Computed values

At the r2SCAN level, BaAuIn (P-6m2) (on the lattice of BaPdIn) shows an average nearest-neighbor distance of 3.015 angstrom and a mean distance d_avg of the 3 nearest atoms from the Au site of 2.717 angstrom.

At the r2SCAN level, Ti2N2Se (P-3m1) (on the lattice of Zr2N2Se) shows an average nearest-neighbor distance of 2.175 angstrom and a mean distance d_avg of the 4 nearest atoms from the Ti site of 2.087 angstrom.

According to PBEsol, HfCu4Al3 (P4/mmm) (on the lattice of HfIr4Al3) has an average nearest-neighbor distance of 2.626 angstrom and a mean distance d_avg of the 13 nearest atoms from the Cu site of 2.782 angstrom.

At the PBEsol level, Ba4CaSe5 (R-3m) (+1.12% shear strain between [0001] and [1-100]) shows an average nearest-neighbor distance of 3.173 angstrom, a minimum first-shell distance around Se of 3.030 angstrom and a d_max from Se to its first coordination shell of 3.260 angstrom.

According to PBEsol, LiZrBi (P4/nmm) (on the lattice of ScZrBi) has an average nearest-neighbor distance of 3.006 angstrom and a mean distance d_avg of the 5 nearest atoms from the Li site of 3.028 angstrom.

According to r2SCAN, PbCdSSe (P3m1) (on the lattice of PbHgSSe) has an average nearest-neighbor distance of 2.634 angstrom and a mean distance d_avg of the 4 nearest atoms from the Cd site of 2.645 angstrom.

According to r2SCAN, Ba2SrWO6 (Fm-3m) (on the lattice of Ba2CaWO6) has an average nearest-neighbor distance of 2.154 angstrom and a mean distance d_avg of the 6 nearest atoms from the Sr site of 2.305 angstrom.

According to r2SCAN, AuIn3P2Se2 (P-4m2) (on the lattice of AgIn3P2Se2) has an average nearest-neighbor distance of 2.584 angstrom and a mean distance d_avg of the 4 nearest atoms from the Au site of 2.615 angstrom.

At the r2SCAN level, MgPd5 (P-62m) (on the lattice of RuPd5) shows an average nearest-neighbor distance of 2.737 angstrom and a mean distance d_avg of the 12 nearest atoms from the Mg site of 2.751 angstrom.

According to r2SCAN, CdSnSe2 (P4/mmm) (on the lattice of CdHgSe2) has an average nearest-neighbor distance of 2.853 angstrom and a mean distance d_avg of the 6 nearest atoms from the Sn site of 2.857 angstrom.

At the r2SCAN level, BaC2 (C2/c) (on the lattice of SrC2) shows an average nearest-neighbor distance of 1.767 angstrom and a mean distance d_avg of the 10 nearest atoms from the Ba site of 2.957 angstrom.

According to r2SCAN, AgLaCu (P4/nmm) (on the lattice of MgLaCu) has an average nearest-neighbor distance of 2.877 angstrom and a mean distance d_avg of the 8 nearest atoms from the Ag site of 2.874 angstrom.